compound & space group & method & result \\
\hline
MgNi2O4 & C2/m & r2SCAN+U & K/G 2.72; vl 7.41 km s⁻¹; shear sound velocity 3.68 km s⁻¹; Debye velocity 4.13 km s⁻¹; TD 571 K; minimal lattice thermal conductivity (k_min) 1.8 W/(m K) \\
C7H7N3O2 & #7 & r2SCAN+rVV10 & mean atoms-in-molecules (AIM) charge on C 0.13 e; mean atoms-in-molecules (AIM) charge on H 0.20 e; mean atoms-in-molecules (AIM) charge on O -0.54 e; mean atoms-in-molecules (AIM) charge on N -0.39 e \\
Rh5Pt & #123 & r²SCAN & spectral width of the hyperbolic regime 0.00 eV; mean interband ε″ (800–2500 nm) 64 \\
Ba6Bi2AsP & #14 & HSE06 & calculated smallest valence-to-conduction band separation at the same k-point 1.19 eV; calculated E_gap with SO coupling 1.00 eV; calculated lowest direct bandgap including spin-orbit interaction 1.00 eV \\
La3Ag2Al7 & R-3m & r²SCAN & nearest-neighbour Ag–Al distance 2.70 Å; nearest-neighbour Al–Al distance 2.79 Å; nearest-neighbour La–Ag distance 3.29 Å; nearest-neighbour La–Al distance 3.30 Å \\
Ag4SF & #2 & r²SCAN & Vzz(S) 4.00 ×10²¹ V/m²; η of the EFG at S 0.90; magnitude of CQ(S) 6.71 MHz; maximum sulfur nuclear quadrupole resonance (NQR) frequency 3.79 MHz; Vzz(F) 3.42 ×10²¹ V/m²; η of the EFG at F 0.30 \\
CsTlAgBr6 & #5 & HSE06 & maximum absolute local magnetic moment on Ag (atomic-sphere integration) 0.33 μ_B; maximum absolute local magnetic moment on Br (atomic-sphere integration) 0.13 μ_B \\
Ti2Pt8Si & #71 & r²SCAN & imaginary part of the interband dielectric function at 0.5 eV 32; imaginary part of the interband dielectric function at 0.75 eV 33; imaginary part of the interband dielectric function at 1 eV 40; imaginary part of the interband dielectric function at 1.25 eV 36; imaginary part of the interband dielectric function at 1.5 eV 41; imaginary part of the interband dielectric function at 2 eV 31 \\